Simulation summary

* SrSnO3 [Imma], Sn vacancy: r2SCAN with HSE06 band edges (remark: The perfect crystal gains by a distortion that a defect or a carrier set off in another calculation, so it is probably unstable at 0 K, and these numbers are for the undistorted form) unpaired electrons (charge +4) 2, unpaired electrons (charge +3) 1, unpaired electrons (charge +1) 1, unpaired electrons (charge 0) 0.00, unpaired electrons (charge -3) 1, unpaired electrons (charge -4) 0.00